Simulation summary

The initial uptake of dicarbonyl(cyclopentadienyl)(ethyl)ruthenium after the inhibitor aniline (100 Pa; a layer with a one-molecule gap in each cell wherever it stays) on bare Ru(0001) versus amorphous SiO2 with 4.1 OH per nm² (precursor at 10 Pa) was studied in transition-state theory on r²SCAN+rVV10 (no better than guessing on published processes) (remark: this method missed its lab check on sticking probabilities; first steps on ideal surfaces, not a film's selectivity; one patch of a glass that a learned potential made; the slab has a lower form; this approach missed its lab check on selectivity; uptake on Ru(0001) may be too high; uptake on SiO2 is rough), where its log10 of the Ru(0001)/SiO2 uptake rate ratio at 150 °C equals 6.3, its log10 of the Ru(0001)/SiO2 uptake rate ratio at 250 °C equals 6.1 and its log10 of the Ru(0001)/SiO2 uptake rate ratio at 350 °C equals 5.9.